Computed values

Task: estimate the DFT (r2SCAN) result for an O atom (bonded to 2 In, 1 Ga and 1 Zn; 3.47 Å from the defect) at an O vacancy with one H 2.7 Å away (charge -1; as H on metal; the missing O was bonded to 2 In and 1 Zn; the metals nearest to the vacant site are Zn at 1.7 Å, In at 1.7 Å, In at 2.3 Å, Zn at 3.2 Å and In at 3.3 Å) in low-density amorphous InGaZnO4 (5.53 g/cm³) (remark: such values missed their lab check; a learned potential made the glass; metals trap two of the electrons, and in HSE06 such forms are almost never as stable as charge +1).
Answer: ¹⁷O C_Q -3.11 MHz and EFG tensor asymmetry 0.84